| crystal | space group | functional | CBM spin splitting [eV] |
|---|---|---|---|
| Cr$_2$Ba$_4$S$_4$I$_5$ | #87 | r²SCAN+rVV10 | 0.00 |
| CrCsF$_3$ | #152 | r²SCAN+rVV10 | 1.80 |
| hauerite (manganese disulfide) | #205 | r²SCAN+rVV10 | 0.00 |
| TiFe$_2$NiO$_6$ | #146 | r²SCAN | 1.35 |
| Cr2F7 | Imma | r²SCAN | 0.00 |
| VSbO4 | I41md | r²SCAN+rVV10 | 0.25 |
| CrSBr (chromium sulfide bromide) | #59 | r²SCAN+rVV10 | 1.02 |
| IrNiBa$_2$O$_6$ | #166 | r²SCAN | 0.36 |
| MnCr2Se4 | C2/m | r²SCAN+rVV10 | 0.00 |
| CrF$_2$ (chromium(II) fluoride) | #14 | r²SCAN+U | 0.65 |